formula	space group	method	volume [Å³/atom]
PdS6Br2	P-1, triclinic	r2SCAN+rVV10	23.6
Fr3TeF8	I-42m, tetragonal	DFT-r2SCAN	21.0
CaPaBr6	C2/m, monoclinic	r2SCAN+rVV10	34.7
Eu2CuGe4O12	P-1	DFT-r2SCAN	13.6